Simulation summary

H loss from cyclo[CCHCH(O)CHCHCH]* to the surface, giving cyclo[CCCH(O)CHCHCH]* + H*, on Mo(110)
functional: RPBE//rev-vdW-DF2
Ea from the adsorbed reactant: 1.16 eV

reaction CH2C* → CH2* + C* on Mo/Si-terminated tetragonal MoSi2(110)
functional: RPBE//rev-vdW-DF2
Ea from the adsorbed reactant: 1.96 eV

CH2CO(ads) → CH2(ads) + CO(ads) on Ir(211)
functional: optB88-vdW//rev-vdW-DF2
remark: the same calculation in rev-vdW-DF2 missed its lab check; the saddle is mainly another motion than the bond's breaking
Ea from the adsorbed reactant: 0.05 eV
apparent activation energy relative to the gas-phase reactant: -2.12 eV

loss of one H atom from adsorbed CH3CHCH2 to the Ru(0001) surface, leaving CH2CHCH2* and H*
functional: rev-vdW-DF2
remark: this method missed its lab check
Ea from the adsorbed reactant: 0.36 eV
apparent activation energy relative to the gas-phase reactant: -1.10 eV

H loss from cyclo[C(CH2CH3)CH2CH2CH2CH2]* to the surface, giving cyclo[C(CH2CH3)CH2CH2CH2CH]* + H*, on Rh(211)
functional: optB88-vdW//rev-vdW-DF2
remark: the same calculation in rev-vdW-DF2 missed its lab check
Ea from the adsorbed reactant: 0.07 eV

AlBrCl3(ads) → AlBrCl2(ads) + Cl(ads) on Al3Sc(111) with mixed Al/Sc termination
functional: rev-vdW-DF2
remark: this method missed its lab check
Ea from the adsorbed reactant: 0.28 eV

reaction Al(C2H5)(acac)* → Al(acac)* + C2H5* on Al/Ir-terminated IrAl(110), acac: acetylacetonate
functional: RPBE//rev-vdW-DF2
remark: the top lies below the separated reactants or products
Ea from the adsorbed reactant: -0.08 eV

reaction CHCHC* → C2H2* + C* on Al-terminated θ-CuAl2(001)
functional: RPBE//rev-vdW-DF2
Ea from the adsorbed reactant: 1.24 eV

SiF3_ad → SiF2_ad + F_ad on TiSi2(021) (C49 phase, Si termination, axes b > c > a)
functional: r2SCAN+rVV10//rev-vdW-DF2
remark: the same calculation in rev-vdW-DF2 missed its lab check
Ea from the adsorbed reactant: 0.88 eV

elementary step AlH2F* + * → AlH2* + F* on RuAl(100) with Al termination
functional: optB88-vdW//rev-vdW-DF2
remark: the same calculation in rev-vdW-DF2 missed its lab check
Ea from the adsorbed reactant: 0.77 eV
apparent activation energy relative to the gas-phase reactant: -1.61 eV

COH(ads) → CO(ads) + H(ads) on NiAl(110) with mixed Al/Ni termination
functional: rev-vdW-DF2
remark: this method missed its lab check
Ea from the adsorbed reactant: 0.96 eV

SiBr3* → SiBr2* + Br* on Si-terminated TiSi(210) (b < c < a)
functional: RPBE//rev-vdW-DF2
Ea from the adsorbed reactant: 0.08 eV